First-principles data

rutile GeO2 in P42/mnm, Cl substituting for O, 1 in 16 by PBE+D3 (remark: doubtful: it includes the strain energy of another functional's geometry) → substitution energy 4.35 eV
Heusler LuAu2In, Mg substituting for In, 1 in 8 by DFT (PBEsol) → substitution energy -0.47 eV